Computed values

r2SCAN+rVV10 run on SrZnOS [P63mc] finished: ΔEf = -2.1 eV per atom
DFT-LDA run on LiMg2Ir [Fm-3m] finished: ΔEf = -0.3 eV per atom
r2SCAN+rVV10 run on LiSb5S8 [P-1] finished: theoretical density = 4.28 g/cm³, decomposition energy (negative if stable) = 2 meV per atom, atomisation energy per atom = 3.32 eV per atom
r2SCAN+rVV10 run on LiMg2AlTe4 [I-4] finished: cell volume per atom = 31 Å³ per atom
r²SCAN run on Li2CdGeO4 [I-42m] (remark: without LO-TO splitting) finished: highest-frequency Γ mode without LO–TO splitting = 737 cm⁻¹
r2SCAN+rVV10 run on MgF2 [I4/m] finished: static εr = 4 [observed: MgF2 (P42/mnm): static permittivity 5 (bulk value)]
r²SCAN run on rock-salt CaS [Fm-3m] finished: magnetic moment per atom = 0.0 μB/atom
r²SCAN run on Pt2CuZn [P4/mmm] finished: cell volume per atom = 14 Å³ per atom
r²SCAN run on NaLi5Sb2 [R-3m] finished: magnetic moment per atom = 0.0 μB/atom
r²SCAN run on K2ZnSnSe4 [I-42m] finished: ΔEf = -1.0 eV per atom
GGA-PBE run on SrLa3Te2 [I4mm] finished: theoretical bandgap = 0.0 eV
r2SCAN+rVV10, for the best-conducting or the mean polarisation run on Ti2COF [P3m1] finished: photon energy for an interband contribution of 1 to the imaginary permittivity (light polarized along the best-conducting direction or polarization-averaged) = 0.54 eV, energy ħω_pl of the lowest plasma resonance (highest-conductivity or mean polarisation) = 7.16 eV